Calculated properties

Calculations on the neutral O interstitial ($\mathrm{O_{i}}$) in Pd$_5$Te (Cmmm, no. 65) (36-atom host supercell) with HISS yield a mean density of states in a window of roughly ±0.4 eV centred on E$_F$ of 0.401 states/eV per atom.
Calculations on substitutional Ga on the Si site ($\mathrm{Ga_{Si}}$) (next to 1 Si, 5 Ti and 3 Zr) in Zr$_2$Ti$_3$Si$_4$ (P2$_1$/c, no. 14) (1-in-16 replacement) with OFR2 yield a mean density of states in a window of roughly ±0.4 eV centred on E$_F$ of 0.650 states/eV per atom.